Simulation summary

Task: estimate the r2SCAN result for Dy₃Ni₆Al₂ in No. 229.
Answer: Ni–Al nearest-neighbor distance 2.45 Å and Dy–Ni nearest-neighbor distance 2.76 Å